| crystal | symmetry | case | method | substitution energy [eV] |
|---|---|---|---|---|
| TiSnSe$_{4}$ | P3m1, No. 156 | substitutional Bi impurity at the Sn site, 1 out of 4 | SevenNet-0+D3(BJ) (machine-learned potential) | 0.86 |
| ScTaO4 | Pnc2 | Zr substituting for Sc, 1 in 4 | PBEsol | 1.40 |